## an O vacancy with added 2 F near the interface of amorphous HfO2 on monolayer WS2, 1.1 Å into the amorphous HfO2 from interface 1
r2SCAN+rVV10 results
remark: one site in one model; the defect moves or rebonds away from this site; a lower structure may be missing; not checked against measurements
binding energy (positive if bound) relative to 2 free F atoms (Fermi level at the VBM of monolayer WS2): 7.64 eV
binding energy (positive if bound) relative to 2 free F atoms (Fermi level at mid-gap of monolayer WS2): 9.35 eV
binding energy (positive if bound) relative to 2 free F atoms (Fermi level at the CBM of monolayer WS2): 11.06 eV

## an O vacancy with added 2 F near the interface of amorphous La2O3 on amorphous HfO2, 0.5 Å into the amorphous HfO2 from interface 1
HISS results
remark: one site in one model; a lower structure may be missing; includes a wider rearrangement of the stack; its depth differs with its charge; not checked against measurements
binding energy (positive if bound) relative to 2 free F atoms (charge +2 before and after): 8.65 eV
binding energy (positive if bound) relative to 2 free F atoms (Fermi level at the VBM of amorphous La2O3): 10.65 eV

## (V_O + 2F) defect near the interface of HfSiO<sub>4</sub> with the Si(001) substrate, 0.4 Å deep in a-HfSiO<sub>4</sub> from interface 1 (top (001) surface of Si)
HSE results
remark: one site in one model; not checked against measurements
binding energy (positive if bound) relative to 2 free F atoms (charge 0 before and after): 10.10 eV
binding energy (positive if bound) relative to 2 free F atoms (Fermi level at the VBM of Si): 10.10 eV
binding energy (positive if bound) relative to 2 free F atoms (Fermi level at mid-gap of Si): 10.10 eV
binding energy (positive if bound) relative to 2 free F atoms (Fermi level at the CBM of Si): 10.10 eV

## near-interfacial V_O defect containing 2 added F atoms, a-HfO<sub>2</sub> on a-InGaZnO<sub>4</sub>, 2.0 Å deep in a-InGaZnO<sub>4</sub>, measured from interface 2
HSE results
remark: one site in one model; a nearby site is lower; a lower state of another sort isn't counted; a lower structure may be missing; not checked against measurements
binding energy (positive if bound) relative to 2 free F atoms (Fermi level at the CBM of amorphous InGaZnO4): 8.16 eV